Calculated properties

Within ωB97X-D3(BJ), the product complex (PC) for MoH3Cl2 + H2 → MoH4Cl + HCl (protolysis, gas phase) (doublet) is found to have a Mo–Cl distance (bond broken in the reaction) of 2.64 Å, a Mo-Cl Mayer bond order (bond broken by the reaction) of 0.38, a length of the hydrogen–hydrogen bond that breaks during the reaction of 2.45 Å, a Mayer index for the H–H bond that undergoes scission of 0.00, a Mo-H bond distance (bond that forms during the reaction) of 1.68 Å and a molybdenum-hydrogen bond order from Mayer analysis for the bond that the reaction forms of 0.97.
Vanadium (V, which isn't a vacancy) on Si's site next to interstitial C in 4H-SiC [P63mc] (4H polytype, charge +1, spin 1, on the quasi-cubic site of Si, about C3v symmetry, nucleus: C with 3 Si at 1.85 to 1.86 Å and 1 V at 1.97 Å, 1.97 Å from the atom with the most spin, mean of 3 alike) was studied in DD-PBE0 on HSE06 geometries (remark: the ground state is unsure), where its isotropic ¹³C hyperfine coupling constant equals -1.58 MHz, its axial component b of the carbon-13 hyperfine tensor (A∥ = a + 2b) equals 3.87 MHz and its net unpaired spin inside the atomic Voronoi polyhedron equals 0.075 electrons.